otherwise H-saturated Si(110) surface, band of the symmetric Si-H stretch of SiH3 bonded to Ge (one mode per cell) at the reacting site before the step SiH3* → SiH* + H2(g) (at two bonded surface atoms (Ge-SiH3 and Ge-H)), 1.3 nm² cell; r²SCAN+rVV10; average length of the bonds undergoing the stretching vibration: 1.486 Å; k∥ (Cartesian, interatomic, along the bond): 16.6 eV/Å²
pristine β-Si3N4(0001), band of the C-H stretch of CH2 bonded to C and N (the 3rd highest in wavenumber of 3 such; one mode per cell) at the reacting site after the step Hf(NEtMe)4 → Hf(NEtMe)3* + NEtMe*, 1.5 nm² cell; DFT-PBEsol (remark: the product may have lower forms); average length of the bonds undergoing the stretching vibration: 1.122 Å
HfO2(001) (monoclinic, hydroxylated, 7.6 bridging OH/nm²), band of the Si-O stretch of O bonded to two Hf and Si (mixed with the skeletal bend at Si bonded to three C and O; one mode per cell) at the reacting site after the step O-H* + SiMe3(NMe2) → O-SiMe3* + HNMe2, 1.1 nm² cell; rev-vdW-DF2 (remark: the product may have lower forms); average length of the bonds undergoing the stretching vibration: 1.683 Å
amorphous SiO2 with a surface OH density of 4.1 nm⁻², band of the C-H stretch of CH3 bonded to N (one mode per cell) at the reacting site after the step O-H* + SiMe3(NMe2) → O-SiMe2(NMe2)* + CH4, 1.5 nm² cell; DFT-PBEsol (remark: one small patch, and a learned potential made the glass; the product may have lower forms); average length of the bonds undergoing the stretching vibration: 1.105 Å
hydroxylated α-Al2O3(0001), with 15.3 bridging OH per nm², band of the O-H stretch of hydrogen-bonded OH bonded to two Al (one mode per cell) at the reacting site after the step O-HfCl3* + H2O → O-HfCl2(OH)* + HCl (earlier: HfCl4 binds at O-H and loses Cl as HCl), 1.4 nm² cell; rev-vdW-DF2 (remark: the product may have lower forms); average length of the bonds undergoing the stretching vibration: 0.979 Å
otherwise H-covered Ge(001)-2×1, with its top layer of Si, band of the Si-H stretch of SiH2 bonded to two Ge (the higher in wavenumber of 2 such; one mode per cell) at the reacting site before the step Cl* + H* → HCl(g) (with both atoms from the first of two neighbouring top atoms that aren't dimerised (SiH-Cl and SiH-H); each site atom also has an outer H), 2.6 nm² cell; r²SCAN+rVV10; average length of the bonds undergoing the stretching vibration: 1.483 Å; k∥ (Cartesian, interatomic, along the bond): 16.9 eV/Å²
bare ruthenium (0001) substrate, band of the antisymmetric N-C stretch of CH3 bonded to N (mixed with the rock of CH3 bonded to N; skeletal bend at Ru bonded to N and 9 Ru; one mode per cell) at the reacting site before the step NMe2* + H* → HNMe2 (earlier: HNMe2 dissociates at a bond to H), 1.0 nm² cell; rev-vdW-DF2; average length of the bonds undergoing the stretching vibration: 1.468 Å